{"formula": "rhombohedral Co9 Hf1 Zr2", "sg": "R3̄m", "xc": "r²SCAN+DMFT at 600 K with a fixed double counting, paramagnetic, with an assumed rate for phonons", "remark": "with mostly assumed scattering", "DMFT-calculated specific electrical resistance at 600 K [μΩ cm]": 80}
{"formula": "monoclinic Cr3 S2 Te2", "sg": "C2/m", "xc": "r²SCAN+DMFT at 600 K with a fixed double counting, paramagnetic, with an assumed rate for phonons", "DMFT-calculated specific electrical resistance at 600 K [μΩ cm]": 484, "DFT+DMFT thermopower S(600 K) [μV K⁻¹]": -7.9}
{"formula": "brezinaite (Cr3S4)", "sg": "C2/m", "xc": "r²SCAN+DMFT at 600 K with a fixed double counting, paramagnetic, with an assumed rate for phonons", "DMFT-calculated specific electrical resistance at 600 K [μΩ cm]": 514, "DFT+DMFT thermopower S(600 K) [μV K⁻¹]": -17.4}
{"formula": "L12 FePd3", "sg": "Pm-3m", "xc": "r²SCAN+DMFT at 600 K with a fixed double counting, paramagnetic, with an assumed rate for phonons", "DMFT-calculated specific electrical resistance at 600 K [μΩ cm]": 89}
{"formula": "tetragonal Ga5 Mn4 Ru1", "sg": "P4/mmm", "xc": "r²SCAN+DMFT at 600 K with a fixed double counting, paramagnetic, with an assumed rate for phonons", "DMFT-calculated specific electrical resistance at 600 K [μΩ cm]": 164, "DFT+DMFT thermopower S(600 K) [μV K⁻¹]": 4.2}
{"formula": "orthorhombic Al1 Ga1 Mn1", "sg": "Amm2", "xc": "r²SCAN+DMFT at 600 K with a fixed double counting, paramagnetic, with an assumed rate for phonons", "DMFT-calculated specific electrical resistance at 600 K [μΩ cm]": 116}
{"formula": "tetragonal Al1 Co2 Ga1", "sg": "P4/mmm", "xc": "r²SCAN+DMFT at 600 K with a fixed double counting, paramagnetic, with an assumed rate for phonons", "remark": "with mostly assumed scattering", "DMFT-calculated specific electrical resistance at 600 K [μΩ cm]": 45, "DFT+DMFT thermopower S(600 K) [μV K⁻¹]": 11.6}
{"formula": "L12 Fe₃Ge", "xc": "r²SCAN+DMFT at 600 K with a fixed double counting, paramagnetic, with an assumed rate for phonons", "DMFT-calculated specific electrical resistance at 600 K [μΩ cm]": 109, "DFT+DMFT thermopower S(600 K) [μV K⁻¹]": -3.8}
{"formula": "orthorhombic B1 Co1 Fe1", "sg": "Fmmm", "xc": "r²SCAN+DMFT at 600 K with a fixed double counting, paramagnetic, with an assumed rate for phonons", "DMFT-calculated specific electrical resistance at 600 K [μΩ cm]": 71}
{"formula": "Ho2Fe17C3", "sg": "R-3m", "xc": "r²SCAN+DMFT at 600 K with a fixed double counting, paramagnetic, with an assumed rate for phonons", "DMFT-calculated specific electrical resistance at 600 K [μΩ cm]": 103, "DFT+DMFT thermopower S(600 K) [μV K⁻¹]": -1.9}
{"formula": "orthorhombic Fe4 Ge4 Ho3", "sg": "Immm", "xc": "r²SCAN+DMFT at 600 K with a fixed double counting, paramagnetic, with an assumed rate for phonons", "DMFT-calculated specific electrical resistance at 600 K [μΩ cm]": 204}
{"formula": "orthorhombic Al1 Ho1 Mn1", "sg": "Imma", "xc": "r²SCAN+DMFT at 600 K with a fixed double counting, paramagnetic, with an assumed rate for phonons", "DMFT-calculated specific electrical resistance at 600 K [μΩ cm]": 149, "DFT+DMFT thermopower S(600 K) [μV K⁻¹]": 0.3}
{"formula": "LiCo6Ge6", "sg": "P6/mmm", "xc": "r²SCAN+DMFT at 600 K with a fixed double counting, paramagnetic, with an assumed rate for phonons", "remark": "with mostly assumed scattering", "DMFT-calculated specific electrical resistance at 600 K [μΩ cm]": 40, "DFT+DMFT thermopower S(600 K) [μV K⁻¹]": -38.8}
{"formula": "rhombohedral Co4 Ge1 Mn3", "sg": "R3̄m", "case": "double counting: fixed, bands: r2scan, kelvin: 600", "xc": "r²SCAN+DMFT at 600 K with a fixed double counting, paramagnetic, with an assumed rate for phonons", "DMFT-calculated specific electrical resistance at 600 K [μΩ cm]": 185, "paramagnetic DMFT Seebeck coefficient at 600 K [μV K⁻¹]": 10}
{"formula": "hexagonal B1 Co3 Gd1 Zn1", "sg": "P6/mmm", "xc": "r²SCAN+DMFT at 600 K with a fixed double counting, paramagnetic, with an assumed rate for phonons", "remark": "with mostly assumed scattering", "DMFT-calculated specific electrical resistance at 600 K [μΩ cm]": 44.6, "paramagnetic DMFT Seebeck coefficient at 600 K [μV K⁻¹]": -42}
{"formula": "orthorhombic Mn3 Os13", "sg": "Amm2", "xc": "r²SCAN+DMFT at 600 K with a fixed double counting, paramagnetic, with an assumed rate for phonons", "remark": "with mostly assumed scattering", "DMFT-calculated specific electrical resistance at 600 K [μΩ cm]": 15}
{"formula": "monoclinic Ir1 Mg1 O4", "sg": "P2/c", "case": "double counting: following, bands: r2scan, kelvin: 600", "xc": "r²SCAN+DMFT at 600 K, paramagnetic, with an assumed rate for phonons", "remark": "with mostly assumed scattering", "DMFT-calculated specific electrical resistance at 600 K [μΩ cm]": 173, "DFT+DMFT thermopower S(600 K) [μV K⁻¹]": -8.8}
{"formula": "VCoAs", "sg": "Pnma", "xc": "r²SCAN+DMFT at 600 K with a fixed double counting, paramagnetic, with an assumed rate for phonons", "DMFT-calculated specific electrical resistance at 600 K [μΩ cm]": 171}
{"formula": "tetragonal Co3 Zn5", "sg": "P4/mmm", "xc": "r²SCAN+DMFT at 600 K with a fixed double counting, paramagnetic, with an assumed rate for phonons", "remark": "with mostly assumed scattering", "DMFT-calculated specific electrical resistance at 600 K [μΩ cm]": 48}
{"formula": "orthorhombic Al1 Co3 Mn2", "sg": "Cmmm", "xc": "r²SCAN+DMFT at 600 K with a fixed double counting, paramagnetic, with an assumed rate for phonons", "DMFT-calculated specific electrical resistance at 600 K [μΩ cm]": 159, "DFT+DMFT thermopower S(600 K) [μV K⁻¹]": 15.9}
{"formula": "orthorhombic Al1 Fe3 Mn4", "sg": "Immm", "xc": "r²SCAN+DMFT at 600 K with a fixed double counting, paramagnetic, with an assumed rate for phonons", "DMFT-calculated specific electrical resistance at 600 K [μΩ cm]": 112, "DFT+DMFT thermopower S(600 K) [μV K⁻¹]": -1.6}
{"formula": "tetragonal B4 Co4 Th1 Y1", "sg": "P4/mmm", "xc": "r²SCAN+DMFT at 600 K with a fixed double counting, paramagnetic, with an assumed rate for phonons", "remark": "with mostly assumed scattering", "DMFT-calculated specific electrical resistance at 600 K [μΩ cm]": 50, "DFT+DMFT thermopower S(600 K) [μV K⁻¹]": 0.0}
{"formula": "orthorhombic Co3 Ga1 Gd3", "sg": "Cmcm", "xc": "r²SCAN+DMFT at 600 K with a fixed double counting, paramagnetic, with an assumed rate for phonons", "remark": "with mostly assumed scattering", "DMFT-calculated specific electrical resistance at 600 K [μΩ cm]": 91, "DFT+DMFT thermopower S(600 K) [μV K⁻¹]": -28.7}
{"formula": "rhombohedral Y₂Co₁₇", "xc": "r²SCAN+DMFT at 600 K with a fixed double counting, paramagnetic, with an assumed rate for phonons", "DMFT-calculated specific electrical resistance at 600 K [μΩ cm]": 64.4}
{"formula": "cubic Co1 V1", "sg": "Pm3̄m", "xc": "r²SCAN+DMFT at 600 K with a fixed double counting, paramagnetic, with an assumed rate for phonons", "remark": "with mostly assumed scattering", "DMFT-calculated specific electrical resistance at 600 K [μΩ cm]": 35}
{"formula": "orthorhombic B1 Co2 Fe2 Sm1", "sg": "Cmm2", "xc": "r²SCAN+DMFT at 600 K with a fixed double counting, paramagnetic, with an assumed rate for phonons", "DMFT-calculated specific electrical resistance at 600 K [μΩ cm]": 137, "paramagnetic DMFT Seebeck coefficient at 600 K [μV K⁻¹]": 1}
{"formula": "ThMnSi2", "sg": "Cmcm", "xc": "r²SCAN+DMFT at 600 K with a fixed double counting, paramagnetic, with an assumed rate for phonons", "DMFT-calculated specific electrical resistance at 600 K [μΩ cm]": 124, "paramagnetic DMFT Seebeck coefficient at 600 K [μV K⁻¹]": -8}
{"formula": "tetragonal B2 Co9 Si4", "sg": "I4̄2m", "xc": "r²SCAN+DMFT at 600 K with a fixed double counting, paramagnetic, with an assumed rate for phonons", "remark": "with mostly assumed scattering", "DMFT-calculated specific electrical resistance at 600 K [μΩ cm]": 102, "DFT+DMFT thermopower S(600 K) [μV K⁻¹]": -13.2}
{"formula": "tetragonal Mn₂B", "sg": "I4/mcm", "xc": "r²SCAN+DMFT at 600 K with a fixed double counting, paramagnetic, with an assumed rate for phonons", "remark": "with mostly assumed scattering", "DMFT-calculated specific electrical resistance at 600 K [μΩ cm]": 37}
{"formula": "Fe2Co3Ga", "sg": "P-3m1", "xc": "r²SCAN+DMFT at 600 K with a fixed double counting, paramagnetic, with an assumed rate for phonons", "DMFT-calculated specific electrical resistance at 600 K [μΩ cm]": 163, "DFT+DMFT thermopower S(600 K) [μV K⁻¹]": -13.7}
{"formula": "rhombohedral Al3 Dy2 Fe14", "sg": "R3m", "case": "double counting: fixed, bands: r2scan, kelvin: 600", "xc": "r²SCAN+DMFT at 600 K with a fixed double counting, paramagnetic, with an assumed rate for phonons", "DMFT-calculated specific electrical resistance at 600 K [μΩ cm]": 145}
{"formula": "rhombohedral Ge1 O2 V1", "sg": "R3̄m", "xc": "r²SCAN+DMFT at 600 K, paramagnetic, with an assumed rate for phonons", "remark": "with mostly assumed scattering", "DMFT-calculated specific electrical resistance at 600 K [μΩ cm]": 29}